## SrF2 [P42/mnm]
HSE results
computed band-gap energy: 8.40 eV